Computed values

Crystal; Space group; Functional; Small-sphere absorption in water over the 400–700 nm range [μm²/μm³]; Small-sphere absorption in water over the 700–1350 nm range [μm²/μm³]
Cr3SiTi2; P63/mmc; r²SCAN; 11; 3.4
Ba3Si4; Immm; r²SCAN; 12; 10
B2NiV2; P4/mbm; r²SCAN; 11; 4.4
Ta2Al3; C2/m; r²SCAN; 12; 4.3
fcc silver; -; r²SCAN; 70; 0.37
BaGa2In; Pnma; r²SCAN; 14; 4.4
GaSnV4; P4/mmm; r²SCAN; 7.8; 2.2
SrPdZnGa2; I-4m2; r²SCAN; 27; 5.6
Ti4CuZnC2; P-6m2; r²SCAN; 14; 7.4
AuNiSr2; Amm2; r²SCAN; 24; 8.0
Y2Ag2Sn3; Cmcm; r²SCAN; 12; 4.8
AuZn2; Pnma; r²SCAN; 15; 2.5